We ran ωB97M-V//ωB97X-D3(BJ) on the gas-phase dissociative electron attachment e⁻ + YCl2Br → YCl2 + Br⁻ (remark: not checked against measurements) and found that its thermodynamic threshold (T = 0 K) is 1.38 eV.
When the reactant complex (RC) of the oxidative addition PtCl2(CO)2(g) + CH3CH2I(g) → Pt(C2H5)Cl2I(CO)2(g) (singlet) is calculated with r²SCAN-D4//ωB97X-D3(BJ) (remark: not checked against measurements), the H − H(separated reactants) at 298 K is -23.4 kJ mol⁻¹.
When an In atom (bonded to 6 O; to 5 O without the defect; 2.81 Å from the defect) at interstitial H (charge -1; as a hydroxyl; nearest metals In at 2.6 Å, In at 2.6 Å, In at 2.7 Å, Ga at 2.8 Å and In at 2.8 Å) in amorphous In-Ga-Zn oxide (In:Ga:Zn = 2:2:1) is calculated with HSE06 on r²SCAN geometries (remark: such values missed their lab check, which had only other elements; a learned potential made the glass; it may ionize in a larger cell; metals trap two of the electrons, and in HSE06 such forms are almost never as stable as charge +1; the sign means little, as η is near 1), the ¹¹⁵In C_Q is 238 MHz.
We ran r²SCAN+rVV10 on one Re atom on free-standing monolayer h-BN with a single N vacancy (where it lands from below) and found that its net Bader charge of Re is -0.22 e, its local magnetic moment on the Re atom from Hirshfeld partitioning is 1.83 μ_B, its total magnetic moment is 2 μ_B and its r_min(Re–B) is 2.05 Å.